Calculations on HgGa4P4Se (R3m) with DFT (r2SCAN) (remark: signs depend on the cell's orientation) yield a purely electronic Pockels coefficient r22 of 2.37 pm/V, a purely electronic Pockels coefficient r51 of 1.65 pm/V, a purely electronic Pockels coefficient r33 of -3.25 pm/V and a purely electronic Pockels coefficient r13 of 1.76 pm/V.
Calculations on monoclinic SrAg2SiSe2S2 (C2) with DFT (r2SCAN) (remark: signs depend on the cell's orientation) yield a purely electronic Pockels coefficient r43 of -0.33 pm/V, a purely electronic Pockels coefficient r32 of -0.35 pm/V, a purely electronic Pockels coefficient r12 of 0.67 pm/V, a purely electronic Pockels coefficient r61 of 0.56 pm/V, a purely electronic Pockels coefficient r41 of 0.20 pm/V and a purely electronic Pockels coefficient r63 of 0.16 pm/V.
Calculations on orthorhombic barium magnesium fluoride (BaMgF4) (Cmc21) with DFT (r2SCAN) (remark: signs depend on the cell's orientation) yield a purely electronic Pockels coefficient r33 of -0.01 pm/V, a purely electronic Pockels coefficient r42 of -0.01 pm/V, a purely electronic Pockels coefficient r13 of 0.05 pm/V, a purely electronic Pockels coefficient r51 of 0.05 pm/V and a purely electronic Pockels coefficient r23 of -0.01 pm/V.